Calculated properties

formula; space group; case; functional; remark; result
non-crystalline InGaZnO4; -; "In atom (neighbours O at 2.06, 2.10, 2.13, 2.18 and 2.21 Å; nearest metal Zn at 3.09 Å; 2.35 Å from the defect) at an O vacancy (charge +1; the missing O was bonded to 2 In, 1 Ga and 1 Zn; nearest metals Zn at 2.2 Å, In at 2.3 Å, In at 2.3 Å, Ga at 2.5 Å and Zn at 3.3 Å)"; HSE06 on r2SCAN geometries; "a learned potential made the glass; the structure isn't a minimum in HSE06; it may ionize in a larger cell; this form is never the stable one in HSE06"; "atomic s spin population ρs in the PAW sphere 0.004 electrons; atomic p spin population (PAW sphere) -0.001 electrons; local d spin magnetization in the PAW sphere 0.000 electrons"
Si dangling bond (backed by two N and one O) with added O near the interface of Si4O5N2 on Si(001); -; 1.9 Å deep in a-Si4O5N2, measured from interface 1; DFT-HSE06; "one site in one model; the site was built around H, so may be tight; a lower structure may be missing; the passivant also bonds to other atoms; not checked against measurements"; "binding energy Eb referenced to an isolated O atom, positive for a bound state, with the defect charge unchanged at -1 7.71 eV; binding energy Eb with respect to a free O atom (EF at the Si VBM, Eb > 0 if bound) 4.99 eV; E_bind (isolated O atom reference, EF = EV + Eg/2 of Si, > 0 if bound) 6.11 eV; E_bind (isolated O atom reference, EF = E_CBM(Si), > 0 if bound) 7.24 eV"
the reaction IrCp(CO)2(g) → Ir(s) + 19/4 C(s) + CO2(g) + 5/4 CH4(g); -; -; RPBE//rev-vdW-DF2; this method missed its lab check, putting depositions too far uphill; "reaction energy (electronic) -2.60 eV; thermodynamic driving force as ΔG of reaction at 200 °C, each gas at 1 bar -3.05 eV; thermodynamic driving force as ΔG of reaction at 300 °C, each gas at 1 bar -3.14 eV; thermodynamic driving force as ΔG of reaction at 400 °C, each gas at 1 bar -3.23 eV"
non-crystalline In-Ga oxide of metal composition In:Ga = 1:1; -; "O atom (bonded to 2 In and 1 Ga; to 1 In and 2 Ga without the defect; 3.83 Å from the defect) at an O vacancy (charge 0; the missing O was bonded to 1 In and 2 Ga; nearest metals Ga at 1.7 Å, Ga at 1.7 Å, In at 2.5 Å, In at 2.9 Å and Ga at 3.2 Å)"; DFT-r2SCAN; "not checked against measurements; a learned potential made the glass; with the core hole its sign may differ"; "initial-state O 1s core-level binding energy shift relative to the O average in the defect-free film -0.02 eV; initial-state chemical shift of the O 1s XPS binding energy from the same atom's defect-free value -0.12 eV"
atomistic model 2 of the all-amorphous SiO2-on-InGaZnO4 stack; -; "Si atom (bonded to 4 O at 1.58 to 1.80 Å; 5.6 Å from the defect's centre; 4.5 Å into the amorphous SiO2 from the interface) at an O vacancy with added H (charge +3; 0.4 Å into the amorphous InGaZnO4 from the interface) in a stack"; PBEsol ΔSCF on HSE06 geometries; "atoms' shifts narrowly missed their lab check; one small model of the interface; includes a wider rearrangement of the stack; atoms move off their sites; the passivant doesn't stay bonded at the defect; the frozen core made Si's shifts 12% too large in test molecules"; "Si 2p binding energy shift with respect to the same atom without the defect 2.99 eV; Si 2p core-level shift in the initial-state approximation, with respect to the same atom in the absence of the defect 3.02 eV; screening part of the defect-induced Si 2p core-level shift (same atom, with vs. without the defect) -0.03 eV"
BaTiO3 (perovskite) with vacancy concentrations of 1/8 V_Ba and 1/8 V_O per formula unit; -; lowest-energy configuration found, zero stress; HSE06 on r2SCAN+rVV10 geometries; not checked against measurements; energy relative to 0.875 perovskite BaTiO3 + 0.125 rutile TiO2 331.6 meV per formula unit
the second transition state in the aqueous cleavage of the Si-O bond of Si(OSiH3)3-OH (a cluster model of SiO2) by H3PO4 with H3O⁺; -; "3 further explicit waters, etchant at 1 mol/L, its parts already together, associative path; at this point: Si-O breaks"; B3LYP-D4/C-PCM; -; "distance between the central Si and the leaving O 2.320 angstrom; magnitude of the imaginary vibrational frequency 106 cm^-1"
BaSnO3 (perovskite); -; (001) film at +3% biaxial strain, space group Fmmm, pseudocubic axes a ≤ b, single domain at 0 K and fixed strain; DFT (LDA); "not checked against measurements; its symmetry isn't settled; the gap is narrow, which makes responses unsure"; "directionally averaged static relative permittivity εr 23.4; static relative permittivity along the film normal 18.1; static dielectric constant along a 25.4; static permittivity in the b direction 26.8; static relative permittivity along the c axis 18.1"
clean (110) surface of RuAl; -; N atom (bonded to H and 2 C, and to Ru of the surface) of intact adsorbed HNEt2, surface coverage 1.00 nm⁻²; r2SCAN on r2SCAN+rVV10 geometries; -; "Bader atomic charge q(N) in the electronic ground state -1.09 e; N Bader charge (core-hole state, incl. hole charge) -1.16 e; Bader electron gain ΔN of the adsorbate in response to core ionization (overestimates the transferred charge) 0.42"
the asymmetric 38.8° grain boundary (-8 -11 10)/(16 -5 -2) (Σ95) in fcc Rh; -; -; DFT-r2SCAN; "not checked against measurements; a lower structure may exist"; interfacial energy of the grain boundary 1.64 J/m²
gaseous ReF2; -; name: rhenium difluoride; ωB97M-V without VV10//ωB97X-D3(BJ); -; dipole moment 0.00 D
AlN (wurtzite), Ca content 12.5% and Hf content 12.5% of cation sites; -; zero pressure, one Al36Ca6Hf6N48 SQS; DFT-HSE06; this method missed its lab check; calculated Eg (counting any defect levels) 2.95 eV
a-In–Ga–Zn–O with cation ratio In:Ga:Zn = 10:1:1; -; "O atom (bonded to 4 In; 3.06 Å from the defect) at interstitial H (charge -1; as a hydroxyl; nearest metals Ga at 2.4 Å, In at 2.8 Å, In at 3.0 Å, In at 3.1 Å and In at 3.1 Å)"; DFT-r2SCAN; "such values missed their lab check; a learned potential made the glass; metals trap two of the electrons, and in HSE06 such forms are almost never as stable as charge +1; includes a lasting rearrangement of the glass"; "¹⁷O C_Q 3.42 MHz; EFG asymmetry parameter η 0.29"
the transition state of the gas-phase protolysis MoCl4 + HCOOH → Mo(HCOO)Cl3 + HCl; -; triplet path; ωB97X-D3(BJ); -; "magnitude of the imaginary vibrational frequency 111 cm^-1; Hirshfeld charge of the first reactant fragment 0.11 e; total spin population on the atoms of the first reactant 1.93"
AlF3 in the amorphous phase; -; reaction Al* + 3 F* + Zn(C2H5)2(g) → Al vacancy + AlF2(C2H5)(g) + ZnF(C2H5)(g) at a top Al atom (originally bonded to 5 F), in-plane supercell area: 1.39 nm2; ωB97M-V//r2SCAN+rVV10; "r2SCAN+rVV10 missed its lab check on which materials etch; one site of one small amorphous model"; overall reaction energy, normalized per atom removed 4.73 eV
gas-phase reaction SeH(SMe) → Se + MeSH; -; -; r2SCAN-D4//PBE0-D3(BJ); "not checked against measurements; the saddle lies below the separated products; the products need a change of spin"; one-step enthalpy of the transition state relative to the reactants at 298 K 131.2 kJ/mol
hydrogen interstitial defect in amorphous In-Ga-Zn oxide of metal composition In:Ga:Zn = 4:1:1; -; N = 174 atoms, sample 1; DFT-r2SCAN; "a learned potential made the glass; not checked against measurements; the RPA puts such levels lower in energy"; energy below the CB edge at which the formation energies of the most stable +1 site and the most stable -1 site cross (hydride only for charge -1) -1.48 eV
rock-salt yttrium bismuthide; -; after r2SCAN structural relaxation; r2SCAN + Boltzmann transport with a constant mean free path; "this method missed its lab check; without dispersion, so weakly bound layers or chains may lie too far apart; the mean Hall coefficient's sign depends on the scattering that is assumed; the bands' parts of the mean Hall coefficient nearly cancel, so unequal scattering could change even its sign"; ordinary low-field Hall coefficient RH at 295 K (negative for electrons) -12.1 ×10⁻¹⁰ m³/C
monoclinic (P21/c) ZrO2 with In on 12.5% of the cation sites and Nb on 12.5% of the cation sites; -; stress-free, one quasi-random Zr24In4Nb4O64 cell; DFT-HSE06; -; "orientationally averaged static dielectric constant, clamped cell 20.7; lowest principal static κ at fixed strain 16.7; middle eigenvalue of the static dielectric tensor at fixed strain 21.8; maximum principal value of the clamped static dielectric tensor (constant strain) 23.7"
α-cristobalite SiO2(101) with 4.9 ≡Si-OH per nm² (one OH per surface Si bearing it); -; "etch step (*O)2(*S)SiF + HF(g) + NH3(g) → (*O)(*S)SiF2 + *OH + NH3(g) (HF breaking the Si-O back bond, with NH3 as the proton's relay; S in place of one of the site's O neighbours), in-plane supercell area: 1.63 nm2"; r2SCAN+rVV10; -; "new silicon–fluorine bond length in the product 1.59 angstrom; new oxygen–hydrogen bond length in the product 0.96 angstrom"
gas-phase dissociation Si(vinyl)Cl2 → Si(vinyl)Cl + Cl; -; -; r2SCAN-D4//ωB97X-D3(BJ); not checked against measurements; bond dissociation energy D_0 3.55 eV
B2GaRh5Sc2; P4/mbm; after r2SCAN structural relaxation; r2SCAN + Boltzmann transport with a constant relaxation time; "this method missed its lab check on Hall coefficients for a constant mean free path; so anisotropic that a polycrystal's value can lie far from the mean"; "ordinary Hall coefficient R0 at 295 K in a weak field parallel to a (negative for electron-like carriers) 6.44 ×10⁻¹⁰ m³/C; weak-field ordinary Hall constant at 295 K for a c-axis field (positive if hole-like) 17.5 ×10⁻¹⁰ m³/C; ordinary RH at 295 K (low-field limit, directional average, negative if electron-like) 10.1 ×10⁻¹⁰ m³/C"
Si(100)(2×1)-H, one H atop each dimer atom; -; "etch step (*Ge)(*Si)(*SiH)SiH + H2O2(g) → (*Ge)(*SiH)SiH(OH) + *Si(OH) (H2O2 breaking the Si-Si back bond; Ge in place of one of the site's Si neighbours), in-plane supercell area: 1.18 nm2"; RPBE//r2SCAN+rVV10; not checked against measurements; "initial-state adsorption energy E_ads (negative values indicate binding) 0.15 eV; ΔE_rxn (separated reactants → product) -3.19 eV"
Cu2O(100) with 5.6 bridging OH per nm² (a model of copper's native oxide); -; reaction O-H* + Ru(EtCp)2 → O-Ru(EtCp)* + EtCpH (Ru(EtCp)2 = bis(ethylcyclopentadienyl)ruthenium), 1.43 nm² cell; optB88-vdW//r2SCAN+rVV10; r2SCAN+rVV10 missed its lab check on barriers; "ΔE‡ (from the adsorbed state) 2.20 eV; energy of the transition state with respect to the separated reactants 1.03 eV"